Simulation summary

BaLaZn2 (space group P4/mmm) by DFT (r2SCAN) -> Zn 3d electron count per atom (filled states) 10, centroid of the occupied Zn 3d PDOS (E_F = 0) -7.19 eV